zirconium thallium nitride Zr3Tl2N2 in R-3m, no. 166 by DFT (r2SCAN) → volume 17.4 Å³/atom